## ordered Ta0.375Nb0.625P (space group Cm), neutral missing Nb atom (site 2 of 5), 32-atom simulation cell, with respect to the elemental phases
MACE-MPA-0 (machine-learned potential) results
E_f: 3.07 eV